DFT results

With DFT (r2SCAN), we obtain for an oxygen dopant on an arsenic site in c-boron arsenide (charge -1, 2 unpaired electrons, O relaxed off the site) an O off-site displacement Δr of 0.75 angstrom.
With DFT (r2SCAN), we obtain for an oxygen dopant on a nitrogen site in beta-silicon nitride (2c (on the threefold axis) N site, charge -1) an O off-site displacement Δr of 0.21 angstrom.